According to DFT (r2SCAN), LiNbPdTi (space group P4/nmm, No. 129) (spin-orbit: if heavy) has a logarithmic average phonon frequency ω$_{log}$ in r2SCAN, including any spin-orbit correction of 16.2 meV, an intrinsic London penetration depth from r²SCAN, with any correction for spin-orbit coupling of 63 nm, a ξ$_0$ (clean limit, r2SCAN + any SOC correction) of 167 nm, a relative width of the superconducting gap distribution on the Fermi surface in r2SCAN, with any spin-orbit coupling correction of 94 %, a λ⟨ω²⟩ (r2SCAN, with any SOC correction) of 225 meV² and a thermodynamic critical magnetic field at 0 K of 24 mT.
According to DFT (r2SCAN), BaGe$_2$ (space group P$\bar{3}$m1, No. 164) (spin-orbit: if heavy) has a logarithmic average phonon frequency ω$_{log}$ in r2SCAN, including any spin-orbit correction of 13.6 meV and a λ⟨ω²⟩ (r2SCAN, with any SOC correction) of 39 meV².